DFT results

When ordered W₀.₅Mo₀.₅Te₂ [P6̄m2] (ε_biax = -0.75% in the (0001) plane) is calculated with rev-vdW-DF2, the m_e* is 0.43 m0. When CaZrO₃ [Pnma] is calculated with GGA-PBEsol, the m_e* is 0.73 m0. We ran GGA-PBE on SrAl₂HfO₆ [Imm2] (ε_biax = -0.8% in the (001) plane) and found that its m_e* is 1.19 m0. When Al3GaSb2As2 [Fmm2] (+1.6% biaxial strain in the (001) plane, other dimensions held) is calculated with GGA-PBE, the m_e* is 0.05 m0. We ran GGA-PBE on Ag₂CaO₂ [C2/c] and found that its m_e* is 0.95 m0. We ran GGA-PBEsol on a two-dimensional (2D) nanosheet of WMoS₃Se (uniaxially strained in-plane by -1.6%, normal to a shortest lattice vector) and found that its m_e* is 0.74 m0. When wurtzite-derived ZnSiN₂ (ε_biax = -0.5% in the (001) plane) is calculated with PBEsol+D3, the m_e* is 0.33 m0. We ran PW91 on ordered Sn₀.₀₆₂₅Si₀.₄₃₇₅Ge₀.₅ [P4̄m2] and found that its m_e* is 0.31 m0. When Cu₂GaAlO₄ [P3̄m1] (+2% [0001] uniaxial strain, lateral dimensions fixed) is calculated with GGA-PBEsol, the m_e* is 0.52 m0. We ran PBE+D3(BJ) on MoWS₂Se₂ [P6̄m2] (ε_biax = +1.5% in the (0001) plane) and found that its m_e* is 0.42 m0. When BaPbO3 [Imma] (-1% uniaxial strain along [100]) is calculated with r²SCAN (remark: doubtful: the gap is so narrow that the bands may be inverted), the m_e* is 0.53 m0. We ran r²SCAN on rock-salt NaBr [Fm-3m] and found that its m_e* is 0.33 m0. We ran GGA-PBE on SrSnO2 [P4mm] and found that its m_e* is 0.37 m0. When HfZrGe₂O₈ [I4̄] is calculated with mBJ, the m_e* is 1.86 m0. We ran GLLB-SC on CdHgZn3Te5 [Cm] and found that its m_e* is 0.07 m0. We ran r²SCAN on PbSi₂N₄ [Cc] and found that its m_e* is 0.25 m0.